Computed values

formula; symmetry; case; method; remark; electron-phonon resistivity at 373 K along [100] [micro-ohm cm]; ρ_b(373 K), phonon-limited [micro-ohm cm]; ρ_c(373 K), phonon-limited [micro-ohm cm]; average electrical resistivity over crystal directions at 373 K, phonon scattering only [micro-ohm cm]
Hf-Au compound HfAu3; Pmmn; with the a axis shorter than b; PBEsol + Boltzmann transport; the same calculation in r2SCAN missed its lab check; 25.6; 16.9; 41.6; 24.5